| formula | system | method | remark | Voronoi spin population of the atom [electrons] |
|---|---|---|---|---|
| diamond cubic Si | Zn_Si-F_i complex, charge +1, spin 1, about Cs symmetry, nucleus: Si with 4 Si at 2.34 to 2.36 Å, 3.68 Å from the atom with the most spin | PBEsol on HSE06 geometries | the ground state is unsure; not fully relaxed; sensitive to the k-mesh | 0.033 |